{"formula": "α-Al₂O₃", "sg": "R3̄c", "case": "Mo_Al center, total magnetic moment 2 μB for q = +1 and 3 μB for q = 0", "xc": "r2SCAN meta-GGA", "remark": "such values missed their lab check", "relaxation energy (charge +1, from the geometry of charge 0) [eV]": 1.05, "Huang Rhys factor (charge +1, from the geometry of charge 0)": 11, "effective phonon energy (charge +1, along the +1/0 configuration coordinate) [meV]": 85, "relaxation energy (charge 0, from the geometry of charge +1) [eV]": 1.08, "Huang Rhys factor (charge 0, from the geometry of charge +1)": 12, "effective phonon energy (charge 0, along the +1/0 configuration coordinate) [meV]": 84}
{"formula": "monoclinic HfO₂", "case": "(Ta_Hf + Hᵢ) complex, spin-polarized, total moment 0 μB at charge state +2 and 1 μB at charge state +1, not the lowest-energy structure but a metastable one at charge state +1", "xc": "HISS", "remark": "one charge is never the lowest (negative U); the pair isn't bound at some charges; such values missed their lab check", "relaxation energy (charge +2, from the geometry of charge +1) [eV]": 0.98, "Huang Rhys factor (charge +2, from the geometry of charge +1)": 15, "effective phonon energy (charge +2, along the +2/+1 configuration coordinate) [meV]": 60, "relaxation energy (charge +1, from the geometry of charge +2) [eV]": 0.96, "Huang Rhys factor (charge +1, from the geometry of charge +2)": 15, "effective phonon energy (charge +1, along the +2/+1 configuration coordinate) [meV]": 58}